{"formula": "F5Ga2Pd", "sg": "P4/mmm, tetragonal", "xc": "PBEsol+DMFT", "largest lasting magnetic moment of any d shell in the paramagnetic regime [μ_B]": 0.808, "largest instantaneous d-shell magnetic moment [μ_B]": 1.165}